Computed values

r2SCAN gives Ca2Cu4GeSi (space group P-3m1) an unscreened plasma energy of the conduction electrons of 5.29 eV, a minimum unscreened plasma energy over polarizations of 3.32 eV, a lowest volume plasmon energy Ep of 13.02 eV, a localised surface plasmon Q factor (−ε1/ε2) for 633 nm light of 0.54, an absorptance averaged over the solar spectrum in the opaque limit of 42 % and a visible transmittance T_vis at a film thickness of 10 nm of 42 %.